Calculated properties

Cd₃Mg₂TeS₄ [I-4m2, tetragonal], As_Te defect by the study of a defect (r²SCAN+rVV10, against HSE06's band edges, with one trapped carrier's self-interaction removed) -> defect's formation energy in mid-gap, under the growth that favours it 0.43 eV, defect's formation energy in mid-gap on its cheapest site, under the growth that favours it 0.43 eV
stannite SnBeCu₂S₄ by DFT-HSE06 -> volume 18 Å³ per atom
Te₁₇Se₁₂ [P1, triclinic] by r²SCAN+rVV10 -> volume 31 Å³ per atom
AlAg₁₆B₁₅Se₃₂ [I-4, tetragonal], (1 0 1) face by DFT-r2SCAN (remark: perhaps lowered by a distortion) -> surface energy 0.3 J/m²